DFT-LDA run on Cs2FeCl4 (I4/mmm) finished: magnetic moment per atom = 0.57 Bohr magnetons per atom
GGA-PBE run on Bi2SnTe4, 2D slab finished: electron affinity (EA) = 4.27 eV
GGA-PBEsol run on Ga5AlP6 (Pm), -3% biaxial strain in the (001) plane finished: hole effective mass mh* harmonically averaged over directions = 0.245 m_0, total energy per atom referenced to zero strain = 23.90 meV/atom, ⟨σ∥⟩ (tension positive) = -6.469 GPa
GGA-PBE run on Hf2SrPbO6 (P4mm, tetragonal) (remark: doubtful) finished: lattice constant c = 8.371 angstrom
GGA-PBEsol run on TiSSe, 2D slab, in the SnSSe lattice finished: hole effective mass mh* harmonically averaged over directions = 0.118 m_0
PBE+D3(BJ) run on Ga2SeS (R3m) finished: lowest zone-centre optic mode frequency (negative when imaginary) = 62.34 cm^-1
RPBE run on cubic aluminum monophosphide finished: calculated min. direct gap = 3.083 eV; vs measured: smallest direct gap 3.62 eV (zincblende, 298 K)
r2SCAN meta-GGA run on Al2AsSb (P-4m2, tetragonal), uniaxial strain ε = -1% along [100] finished: volume per atom = 25.9 Å3/atom
GGA-PBE run on HfCo6Ge6 (P6/mmm), -2.4% uniaxial strain along [1-100], other dimensions held finished: mean nearest-neighbor separation = 2.444 angstrom, smallest first-neighbour distance of cobalt = 2.407 angstrom, maximum first-shell Co–neighbour separation r_max = 2.625 angstrom
GGA-PBEsol run on YAg2 (Fd-3m, cubic), in the Li2Y lattice finished: near-Fermi-level density of states (DOS, window half-width ≈ 0.2 eV) = 0.850 states/eV per atom
DFT-LDA run on Pb2Nb2O7 (Fd-3m), -2.4% biaxial strain in the (001) plane, other dimensions held finished: calculated band gap Eg = 0.96 eV
MACE-MPA-0 (machine-learned potential) run on AlIn4P3As2 (R3m, rhombohedral), under biaxial strain of -1.6% in the (0001) plane finished: volume per atom = 25.9 Å3/atom
GGA-PBEsol run on In3As2Sb (P3m1, trigonal) (remark: doubtful) finished: c13 = 29.10 GPa, c33 = 94.48 GPa, c44 = 21.08 GPa
r2SCAN meta-GGA run on WMo (P3m1, trigonal) finished: crystal density = 14.28 g/cm3, mean nearest-neighbor separation = 2.709 angstrom, a-axis lattice constant = 2.997 angstrom, lattice constant c = 12.54 angstrom, mean distance d_avg of the 12 nearest atoms from the Mo site = 2.853 angstrom
GGA-PBE run on MgZn3O4 (Pm) finished: a-axis lattice constant = 5.269 angstrom, unit-cell parameter b = 3.296 angstrom, lattice constant c = 5.685 angstrom, crystal density = 4.784 g/cm3, mean nearest-neighbor separation = 1.994 angstrom
MACE-MPA-0 (machine-learned potential) run on Fe5Rh4Ni (P4/m) finished: G_VRH = 51.04 GPa, Hill Young's modulus EH = 140.7 GPa, c11 = 275.3 GPa, c12 = 125.9 GPa, c13 = 178.5 GPa, c33 = 216.2 GPa